{"formula": "CaZrN2", "sg": "R-3m", "xc": "r2SCANh", "formation energy [eV per atom]": -1.78}
{"formula": "Bi3In4S10", "sg": "P-1", "xc": "r2SCAN+rVV10", "formation energy [eV per atom]": -0.64}
{"formula": "orthorhombic barium gold germanide Ba3Au4Ge4", "sg": "Immm, no. 71", "xc": "DFT (r2SCAN)", "formation energy [eV per atom]": -0.64}
{"formula": "Zr2As3Se", "sg": "P4/nmm", "xc": "DFT (r2SCAN)", "formation energy [eV per atom]": -1.07}
{"formula": "trigonal Th-Os compound Th2Os", "sg": "P-3m1, no. 164", "xc": "r2SCAN+rVV10", "formation energy [eV per atom]": -0.12}
{"formula": "rhombohedral MgCN2", "sg": "R-3m, no. 166", "experiment": "formation enthalpy -60.3 kcal/mol, or -0.654 eV/atom (298 K)", "xc": "r2SCAN+rVV10", "formation energy [eV per atom]": -0.80}
{"formula": "tetragonal iron cobalt gallium silicide Fe2Co4GaSi", "sg": "P4/mmm, no. 123", "xc": "DFT (r2SCAN)", "formation energy [eV per atom]": -0.31}
{"formula": "orthorhombic yttrium gallium oxide Y3GaO6", "sg": "Cmc2_1, no. 36", "xc": "HSEsol", "formation energy [eV per atom]": -3.39}
{"formula": "orthorhombic Nb-W-Ni compound NbWNi6", "sg": "Pmm2, no. 25", "xc": "DFT (r2SCAN)", "formation energy [eV per atom]": -0.18}
{"formula": "monoclinic lithium chromium vanadium oxide Li3Cr2VO6", "sg": "C2/m, no. 12", "xc": "r2SCAN+U", "formation energy [eV per atom]": -2.43}
{"formula": "Zr5PdSb3", "sg": "P63/mcm", "xc": "DFT (r2SCAN)", "formation energy [eV per atom]": -0.83}
{"formula": "tetragonal SnGa4Sb2Te", "sg": "P-42m, no. 111", "xc": "HSE06+D3", "formation energy [eV per atom]": -0.16}